CoNiPt<sub>2</sub> (Cmmm)
functional: r²SCAN
sizes of spin moments (with spin-orbit coupling, Co): 2.20 μB
sizes of spin moments (with spin-orbit coupling, Ni): 0.99 μB
sizes of spin moments (with spin-orbit coupling, Pt): 0.40 μB
net spin moment (with spin-orbit coupling): 3.80 μB per formula unit

HfVGaN (P-3m1)
functional: r²SCAN
sizes of spin moments (with spin-orbit coupling, V): 0.95 μB

KUVCl<sub>6</sub> (P-31c)
functional: r2SCAN+U+rVV10
sizes of spin moments (with spin-orbit coupling, U): 2.60 μB
sizes of spin moments (with spin-orbit coupling, V): 2.51 μB
net spin moment (with spin-orbit coupling): 5.90 μB per formula unit

InGaPaCl<sub>6</sub> (P-31c)
functional: r2SCAN+rVV10
sizes of spin moments (with spin-orbit coupling, Pa): 0.86 μB
net spin moment (with spin-orbit coupling): 0.93 μB per formula unit

tetragonal AuCoZn6 (P4/mmm)
functional: r²SCAN
sizes of spin moments (with spin-orbit coupling, Co): 1.51 μB

(O<sub>2</sub>)Sb(Cl<sub>2</sub>)F<sub>6</sub> (P-1)
functional: r2SCAN+rVV10
sizes of spin moments (with spin-orbit coupling, O): 0.36 μB

K2SrPuF8 (I-4m2)
functional: r2SCAN+U
sizes of spin moments (with spin-orbit coupling, Pu): 3.45 μB
net spin moment (with spin-orbit coupling): 3.85 μB per formula unit

CH<sub>4</sub>O<sub>7</sub>P<sub>2</sub>Pu (P-1)
functional: r2SCAN+rVV10
sizes of spin moments (with spin-orbit coupling, Pu): 3.38 μB
net spin moment (with spin-orbit coupling): 3.84 μB per formula unit

CsPuVSe<sub>4</sub> (P2<sub>1</sub>/m)
functional: r2SCAN+rVV10
sizes of spin moments (with spin-orbit coupling, Pu): 4.70 μB
sizes of spin moments (with spin-orbit coupling, V): 0.99 μB
net spin moment (with spin-orbit coupling): 5.85 μB per formula unit

Ca<sub>2</sub>PuO<sub>5</sub> (C2/c)
functional: r2SCAN+U
sizes of spin moments (with spin-orbit coupling, Pu): 1.82 μB

Li2MnSnO4 (I-4m2)
functional: r2SCAN+U
sizes of spin moments (with spin-orbit coupling, Mn): 4.17 μB

TlAg<sub>2</sub>CaCl<sub>8</sub> (P2/m)
functional: r2SCAN+rVV10
sizes of spin moments (with spin-orbit coupling, Ag): 0.18 μB

LiTl<sub>2</sub>CrF<sub>6</sub> (Fm-3m)
functional: r2SCAN+U
sizes of spin moments (with spin-orbit coupling, Cr): 2.43 μB
net spin moment (with spin-orbit coupling): 3.00 μB per formula unit

Mg<sub>4</sub>VPt<sub>15</sub> (P4/mmm)
functional: r²SCAN
sizes of spin moments (with spin-orbit coupling, V): 1.07 μB

MnIr<sub>3</sub> (P6<sub>3</sub>/mmc)
functional: r²SCAN
sizes of spin moments (with spin-orbit coupling, Mn): 3.32 μB
sizes of spin moments (with spin-orbit coupling, Ir): 0.15 μB

Pb<sub>3</sub>Fe<sub>2</sub>(PO<sub>4</sub>)<sub>4</sub> (P2<sub>1</sub>/c)
functional: r2SCAN+U
sizes of spin moments (with spin-orbit coupling, Fe): 4.07 μB

TlPdPuS<sub>3</sub> (Cmcm)
functional: r²SCAN
sizes of spin moments (with spin-orbit coupling, Pd): 0.35 μB
sizes of spin moments (with spin-orbit coupling, Pu): 3.84 μB
sizes of spin moments (with spin-orbit coupling, S): 0.15 μB

Y<sub>5</sub>Pt<sub>2</sub>O<sub>12</sub> (C2/m)
functional: r²SCAN
sizes of spin moments (with spin-orbit coupling, Pt): 0.13 μB
net spin moment (with spin-orbit coupling): 0.74 μB per formula unit

KNiPuBr6 (P-31c)
functional: r2SCAN+U
sizes of spin moments (with spin-orbit coupling, Ni): 1.65 μB
sizes of spin moments (with spin-orbit coupling, Pu): 4.65 μB

BaAgPuS<sub>3</sub> (Cmcm)
functional: r2SCAN+rVV10
sizes of spin moments (with spin-orbit coupling, Pu): 4.58 μB
net spin moment (with spin-orbit coupling): 4.86 μB per formula unit

Hf<sub>2</sub>TiAlN (P4/mmm)
functional: r²SCAN
sizes of spin moments (with spin-orbit coupling, Ti): 0.42 μB

HfVSe<sub>4</sub> (C2/m)
functional: r2SCAN+rVV10
sizes of spin moments (with spin-orbit coupling, V): 1.39 μB
net spin moment (with spin-orbit coupling): 1.18 μB per formula unit

HfMn8Al3 (P3m1)
functional: r²SCAN
sizes of spin moments (with spin-orbit coupling, Hf): 0.17 μB

Cs<sub>2</sub>TlRuI<sub>6</sub> (R-3)
functional: r2SCAN+rVV10
sizes of spin moments (with spin-orbit coupling, Ru): 0.82 μB

Pd<sub>4</sub>Pt<sub>7</sub>Sb (C2/m)
functional: r²SCAN
sizes of spin moments (with spin-orbit coupling, Pd): 0.00 μB
sizes of spin moments (with spin-orbit coupling, Pt): 0.00 μB

Na<sub>3</sub>La<sub>2</sub>PuTe<sub>6</sub> (C2/m)
functional: r2SCAN+rVV10
sizes of spin moments (with spin-orbit coupling, Pu): 4.78 μB

Rb<sub>2</sub>Ir<sub>3</sub>NbO<sub>12</sub> (C2)
functional: r²SCAN
sizes of spin moments (with spin-orbit coupling, Ir): 0.65 μB

MgFe<sub>4</sub>Sn<sub>6</sub> (I-42m)
functional: r²SCAN
sizes of spin moments (with spin-orbit coupling, Fe): 2.28 μB

Tl<sub>3</sub>LaNp<sub>2</sub>S<sub>6</sub> (C2/m)
functional: r2SCAN+rVV10
sizes of spin moments (with spin-orbit coupling, Np): 3.44 μB

KUGeO<sub>5</sub> (C2/c)
functional: r2SCAN+U
sizes of spin moments (with spin-orbit coupling, U): 0.83 μB

URuSb (P-62m)
functional: r²SCAN
sizes of spin moments (with spin-orbit coupling, U): 2.02 μB
net spin moment (with spin-orbit coupling): 2.10 μB per formula unit

FeWO<sub>3</sub>F<sub>2</sub> (Cmcm)
functional: r2SCAN+U
sizes of spin moments (with spin-orbit coupling, Fe): 3.40 μB